DFT results

Compound & Symmetry & System & Method & Result \\
\hline
V2As2O7 & I41md & - & r2SCAN+U & ΔH_f -1.8 eV per atom \\
ScFeAl2 & Cmcm & double counting: fixed, bands: pbesol, kelvin: 600 & PBEsol+DMFT at 600 K with a fixed double counting & proportion of states on the magnetic ions at the poorer edge of the DMFT band gap, defined as 0 if the gap is absent or set by a broad band 0.00 % \\
LaCu3Sb2 & Cmcm & - & r2SCAN+rVV10 & V/N 20 Å³/atom \\
Ni3Fe6TeO15 & R3c & - & r2SCAN+U & calculated density 5.67 g/cc; formation energy ΔE_cp relative to the most competing phases 32 meV per atom \\